tetragonal Be3Fe (P4/mmm), -1.6% [110] uniaxial strain by GGA-PBEsol (remark: not the ground state) → mean transverse strain ε_trans 0.305 %
YSc2AlN4 (R-3m), at 9 GPa by HSE06 → wavenumber of the lowest-lying optical phonon at the Brillouin zone centre (negative if imaginary) 149.1 1/cm
monoclinic Al2AsGaInSb3 (Cm) by HSE06 → heat of formation -0.02 eV/atom
tetragonal As2HfSn2Zr (P4mm) by GGA-PBEsol → wavenumber of the lowest-lying optical phonon at the Brillouin zone centre (negative if imaginary) 44.82 1/cm, phonon contribution to the basal-plane electrical resistivity at 300 K 24.48 μΩ-cm, ρc (phonon-limited, 300 K) 54.66 μΩ-cm, λep 0.661, electronic mean free path ℓ at 300 K 5.281 nm